[DFT-r2SCAN] (0001) AcAt3 surface (space group P63/m, No. 176), 4.9 Å film: electron affinity = 3.0 eV
[mBEEF] CuSn2GaO4 (space group C2/m), (100) surface, 11.3 Å film: electron affinity = 3.4 eV
[DFT-r2SCAN] (11-20) Pb3SnS3Se surface (space group R3m, No. 160), 10.4 Å film (remark: doubtful: the cell's symmetry or starting geometry may have kept it from a lower structure): electron affinity = 3.7 eV
[DFT-r2SCAN] RbGeF2Cl (space group P21/m), (010) surface, 12.0 Å film: electron affinity = 2.1 eV
[DFT (LDA)] (100) stannite Cu2HgSiTe4 surface, 15.2 Å film: electron affinity = 4.5 eV
[DFT-HSE06] (110) Ba2YOsO6 surface (space group Fm-3m, No. 225), 5.9 Å film (remark: not the ground state): electron affinity = 2.6 eV
[DFT-r2SCAN] MgCN2 (space group I-42d), (110) surface, 12.6 Å film (remark: doubtful: the cells may differ in a second way, such as a distortion that only some of them made, so their differences needn't come from the stated change): electron affinity = 2.0 eV
[sX-LDA] Cd4ZnSe2Te3 (space group Imm2), (010) surface, 6.6 Å film: electron affinity = 4.1 eV
[DFT-PBEsol] (10-10) Ge2Si surface (space group P-3m1, No. 164), 6.8 Å film, hydrogen-capped: electron affinity = 3.4 eV
[WC] ordered PtS1.5Se0.5, Te replacing S (Te_{S}) (site 1 of 3) in a sheet, 16.7% Te (remark: doubtful): electron affinity = 4.2 eV
[DFT-HSE06] (100) ordered PbS0.6Se0.4 surface (space group C2/m, No. 12), 12.2 Å film: electron affinity = 3.8 eV
[HSE12s] ScSbSe2Te, S substituting for Te (next to 3 Sb) in a sheet, 1 in 6 (remark: doubtful): electron affinity = 3.8 eV
[r²SCAN+D3(BJ)-ATM] (010) ordered In0.6Ga0.4P surface (space group Imm2, No. 44), 10.1 Å film: electron affinity = 3.8 eV
[DFT-PBEsol] (11-20) LiO surface (space group P-6m2, No. 187), 9.3 Å film: electron affinity = 2.5 eV
[DFT-HSE06] Cd2ZnS3 (space group P63mc), (10-10) surface, 3.5 Å film: electron affinity = 3.2 eV
[HISS] (010) YScInN3 surface (space group Pmmn, No. 59), 11.8 Å film: electron affinity = 1.8 eV
[r²SCAN+rVV10] (100) K3VO4 surface (space group I-42m, No. 121), 8.3 Å film: electron affinity = 2.0 eV
[DFT-PBEsol] ordered GaTe0.25Se0.25S0.5, neutral S antisite on the Se site (S_{Se}) in a sheet, 32-atom cell (remark: doubtful): electron affinity = 4.1 eV
[r²SCAN+rVV10] (100) ordered Cd0.6Zn0.4Se0.4Te0.6 surface (space group Imm2, No. 44), 8.7 Å film: electron affinity = 3.8 eV
[DFT-r2SCAN] (100) Fr2PtH2 surface (space group I4/mmm, No. 139), 4.4 Å film: electron affinity = 0.9 eV
[DFT-HSE06] (100) LiAgSO4 surface (space group I-4, No. 82), 5.1 Å film: electron affinity = 3.1 eV
[vdW-DF-cx] SrTl2O2 (space group R-3m, No. 166), nanosheet, 3 layers: electron affinity = 3.0 eV
[DFT-r2SCAN] Cu2SnS3, (010)-oriented slab, about 11 Å thick (on the ordered crystal's own axes), with Se for the outermost S: electron affinity = 4.5 eV
[EV93] (010) KMnCl3 surface (space group P21/m, No. 11), 7.8 Å film (remark: not the ground state): electron affinity = 2.8 eV
[HSE12] ScSeS (space group P-1), (100) surface, 7.4 Å film: electron affinity = 3.4 eV
[DFT-HSE06] (11-20) NdTlS2 surface (space group R-3m, No. 166), 4.1 Å film (remark: doubtful: this k-mesh is coarse for a metal): electron affinity = 2.6 eV
[HSE03] HgZn4Te5 (space group Imm2), (100) surface, 8.7 Å film: electron affinity = 3.5 eV
[HSEsol] (110) ordered Ge0.4Si0.6 surface (space group C2/c, No. 15), 4.7 Å film, hydrogen-capped: electron affinity = 2.5 eV
[r²SCAN+D4] (001) LiCdBO3 surface (space group P-1, No. 2), 16.5 Å film: electron affinity = 3.0 eV
[DFT (LDA)] (110) K2NaIrH6 surface (space group Fm-3m, No. 225), 8.5 Å film: electron affinity = 2.7 eV
[HISS] (110) RbSb2 surface (space group C2/m, No. 12), 8.0 Å film: electron affinity = 2.4 eV
[DFT (LDA)] (010) ordered Rb0.2Na0.8I surface (space group C2/m, No. 12), 4.6 Å film: electron affinity = 2.0 eV